Relaxed structures from a DFT study of Mg on Al's site next to Ti on Al's site in AlN (P63mc)

They can include metastable forms, forms that only their symmetry keeps from distorting, and reference structures, such as a clean host or a free molecule. Many lattices were held, and may come from another functional. Learned potentials proposed many of the starting structures, and made any amorphous part.

A supercell with the defect (78 Al, 1 Mg, 80 N and 1 Ti atoms), relaxed in r2SCAN:
160
Lattice="-12.4285 0 0 6.2142 -5.3817 9.9579 -1.5536 13.4542 0" pbc="T T T"
Al -12.42 1.815 0.001
Al -9.326 1.81 -0.001
Al -6.218 1.791 0
Al -3.109 1.799 0.002
Al -10.876 4.483 -0.001
Al -7.76 4.489 0.006
Al -1.56 4.492 0
Al -12.428 7.172 0.002
Al -9.315 7.165 0.007
Al -6.213 7.176 0.002
Al -3.115 7.163 0.002
Al -1.567 9.832 0.002
Al -4.666 9.866 0.003
Al -9.314 12.545 0
Al -6.22 12.562 0.008
Al -3.141 12.565 0.003
N -7.765 -0.899 1.905
N -4.659 -0.896 1.904
N -1.553 -0.899 1.894
N -9.321 1.796 1.905
N -6.213 1.79 1.9
N -3.106 1.792 1.9
N -0.003 1.799 1.904
N -10.877 4.484 1.901
N -7.764 4.487 1.914
N -4.659 4.482 1.9
N -1.556 4.487 1.9
N -9.318 7.171 1.913
N -6.213 7.176 1.908
N -3.109 7.174 1.9
N -0.002 7.177 1.9
N -10.874 9.862 1.902
N -7.766 9.867 1.9
N -4.66 9.868 1.899
N -1.557 9.867 1.892
N -10.88 -0.9 2.03
Al -10.878 0.89 2.502
Al -7.772 0.893 2.487
Al -4.659 0.896 2.491
Al -1.548 0.896 2.489
Al -9.326 3.583 2.484
Al -6.21 3.58 2.484
Al -3.104 3.585 2.489
Al -0.003 3.587 2.49
Al -10.88 6.276 2.484
Al -7.764 6.279 2.493
Al -4.658 6.275 2.487
Al -1.554 6.278 2.487
Al -9.323 8.975 2.483
Al -6.213 8.974 2.486
Al -3.107 8.97 2.487
Al 0.001 8.975 2.487
Al -10.882 11.664 2.501
Al -7.769 11.664 2.49
Al -4.659 11.663 2.491
Al -1.548 11.664 2.51
N -9.309 -1.8 4.408
N -6.211 -1.791 4.389
N -3.107 -1.79 4.387
N -0.017 -1.803 4.411
N -7.768 0.898 4.392
N -4.658 0.896 4.391
N -1.553 0.896 4.391
N 1.55 0.913 4.409
N -9.326 3.588 4.389
N -6.209 3.581 4.385
N -3.104 3.585 4.387
N -0.003 3.591 4.393
N -7.764 6.28 4.419
N -4.657 6.276 4.388
N -1.553 6.277 4.385
N 1.548 6.277 4.386
N -9.322 8.973 4.385
N -6.212 8.974 4.388
N -3.107 8.968 4.382
N -0.003 8.971 4.389
Al -7.766 4.463 4.939
Al -9.339 7.186 4.938
Al -7.766 -0.898 4.982
Al -4.658 -0.898 4.98
Al -1.556 -0.896 4.988
Al 1.551 -0.897 4.956
Al -9.323 1.79 4.98
Al -6.213 1.785 4.977
Al -3.105 1.791 4.98
Al -0.003 1.796 4.984
Al -4.656 4.478 4.973
Al -1.555 4.486 4.98
Al 1.548 4.483 4.976
Al -6.194 7.188 4.96
Al -3.101 7.179 4.973
Al -0.007 7.179 4.975
Al -7.769 9.873 4.972
Al -4.653 9.874 4.975
Al -1.558 9.865 4.987
Al 1.55 9.869 4.98
N -6.222 -3.583 6.865
N -3.091 -3.574 6.864
N 0 -3.59 6.885
N 3.1 -3.585 6.88
N -7.768 -0.896 6.881
N -4.658 -0.901 6.881
N -1.553 -0.891 6.885
N 1.549 -0.898 6.871
N -6.21 1.781 6.878
N -3.106 1.79 6.879
N -0.004 1.797 6.885
N 3.105 1.784 6.88
N -7.768 4.427 6.855
N -4.659 4.473 6.865
N -1.556 4.487 6.881
N 1.553 4.485 6.88
N -9.369 7.202 6.855
N -6.17 7.201 6.882
N -3.093 7.183 6.862
N -0.007 7.179 6.873
Ti -7.78 6.271 7.427
Al -6.215 -1.788 7.473
Al -3.1 -1.788 7.478
Al 0 -1.794 7.466
Al 3.101 -1.787 7.462
Al -7.768 0.892 7.471
Al -4.654 0.889 7.472
Al -1.553 0.897 7.476
Al 1.547 0.888 7.464
Al -6.185 3.559 7.474
Al -3.103 3.58 7.474
Al -0.007 3.585 7.473
Al 3.08 3.557 7.479
Al -4.608 6.26 7.487
Al -1.555 6.281 7.474
Al 1.515 6.272 7.478
Al -6.201 9.027 7.487
Al -3.107 8.97 7.473
Al -0.005 8.971 7.473
Al 3.099 9.008 7.476
N -4.662 -4.351 9.33
N -7.885 6.211 9.295
N -4.549 6.211 9.329
N -1.554 -4.485 9.371
N 1.555 -4.483 9.371
N 4.66 -4.481 9.366
N -6.228 -1.77 9.369
N -3.093 -1.77 9.375
N 0.001 -1.796 9.371
N 3.105 -1.791 9.366
N -4.659 0.898 9.373
N -1.546 0.897 9.376
N 1.549 0.891 9.368
N 4.657 0.903 9.37
N -6.213 3.585 9.365
N -3.094 3.562 9.372
N 0.001 3.586 9.371
N 3.092 3.568 9.368
N -1.533 6.279 9.369
N 1.534 6.279 9.367
Al 1.552 -0.901 9.957
Al -4.64 4.482 9.957
Al -1.554 4.486 9.956
Mg -6.19 7.191 9.956
